First-principles data

Compound; Space group; Case; Theory; Remark; Result
Ti₃Au₅; P4/mmm, no. 123; -; r2SCAN; -; net magnetization 0.30 μB/atom
AgCd₂InSe₄; I4̄2m, no. 121; -; HSE06; -; E_f -0.66 eV per atom
SnSi6CGe6; Cm; -; PET-OMAD-S (machine-learned potential); without LO-TO splitting; highest-frequency Γ mode without LO–TO splitting 679 cm^-1
Ga₄N₂PAs; Cm, no. 8; -; PBEsol; -; mean atomic volume 16.1 Å³/atom
Cu₈Ga; I4/mmm, no. 139; -; AM05; -; D(E) averaged from about 0.2 eV below to about 0.2 eV above EF 0.326 states/eV per atom
In₂SnSe; Pmn2₁, no. 31; -; r2SCAN; -; mean atomic volume 33.2 Å³/atom
ordered ZnS₀.₇₅Te₀.₂₅; Pm, no. 6; -; r2SCAN; -; static relative permittivity 9.3
Sc5GeTe4; I4/m; +3% shear strain between [100] and [001]; PBEsol; -; "D(E) averaged from about 0.2 eV below to about 0.2 eV above EF 0.614 states/eV per atom; elastic strain energy 1.760 meV/atom; shear stress σs 0.778 GPa"